First-principles data

| Compound | Case | Method | Remark | Result |
|---|---|---|---|---|
| interstitial O near the interface of amorphous ZrO2 on amorphous Al2O3 | 0.2 Å into the amorphous Al2O3 from interface 2, bonded to 1 Al + 1 O + 2 Zr at charge 0, bonded to 2 Al + 1 Zr at charge -2 | TASK | one site in one model; a metastable level in HSE06; the defect moves or rebonds away from this site; not converged with the cell's size; its depth differs with its charge; the same calculation in HSE06 missed its lab check | (-1/-2) charge transition level above the VBM of amorphous ZrO2 1.11 eV |
| O vacancy with added N near the amorphous ZrO2/amorphous SiO2 interface | 1.2 Å into the amorphous ZrO2 from interface 1 | DFT (r2SCAN) | one site in one model; a metastable level in HSE06; the defect moves or rebonds away from this site; includes a wider rearrangement of the stack; an unsure charge correction; the same calculation in HSE06 missed its lab check | (+4/+3) charge transition level above the VBM of amorphous ZrO2 2.49 eV; (+3/+2) charge transition level above the VBM of amorphous ZrO2 1.49 eV |